DFT results

According to PBE+U, tetragonal As2 Co1 O7 Rb2 (space group P-421m, tetragonal) has a net magnetization of 0.00 Bohr magnetons per atom.